Calculated properties

Mo (space group Im-3m), freestanding 2.9-nm-thick (110)-oriented thin film, 13 monolayers | r2SCAN (remark: this method missed its lab check on elements' work functions) | work function 4.59 eV
pseudomorphic Ir film on Mo(110), 3-ML overlayer | r2SCAN+rVV10 | work function 5.51 eV | minimum interatomic distance between the first monolayer and substrate Mo 2.68 angstrom | mean Bader charge per first-layer atom -0.37 e | surface-layer spin moment per atom, magnitude, from Hirshfeld analysis 0.36 μ_B | top-layer d-band center, εd − EF -2.05 eV
adsorbed layer of atomic nitrogen on TiSi2(131) (C54 phase, Si/Ti-terminated, cell axes a < b < c), lateral cell area: 1.11 nm² | rev-vdW-DF2 | surface work function at 0.9 adsorbates/nm² 4.52 eV | q_Bader per adsorbate (average, 0.9 nm⁻²) -1.75 e | surface work function at 3.6 adsorbates/nm² 4.96 eV | q_Bader per adsorbate (average, 3.6 nm⁻²) -1.80 e
single Au atom on suspended graphene with a one-ring pore (six C atoms removed) and O substituted at its 6 rim sites, landing site, 66 atoms in the sheet supercell | r2SCAN+rVV10 | work function of the atom-bearing side 4.44 eV